At the HSE06 hybrid DFT level, the (Co_i–Al_Si) defect complex in diamond cubic Si (charge 0, spin 1, about C3v symmetry, nucleus: Si with 4 Si at 2.36 to 2.39 Å and 1 Co at 2.77 Å, 2.77 Å from the atom with the most spin, mean of 3 alike) (remark: the isotropic part lacks core polarization) shows an isotropic HFCC of ²⁹Si of -9.86 MHz and an anisotropic ²⁹Si hyperfine constant b (A∥ = a + 2b) of -0.68 MHz.
According to r²SCAN on HSE06 geometries, the (F_i–V_Si) defect complex in 4H-SiC (P6_3mc, No. 186) (4H polytype, charge -2, spin 1/2, on the quasi-cubic site of Si, about Cs symmetry, nucleus: Si with 4 C at 1.82 to 1.90 Å, 1.82 Å from the atom with the most spin, mean of 2 alike) (remark: the isotropic part lacks core polarization) has an isotropic HFCC of ²⁹Si of 30.8 MHz and an anisotropic ²⁹Si hyperfine constant b (A∥ = a + 2b) of 0.50 MHz.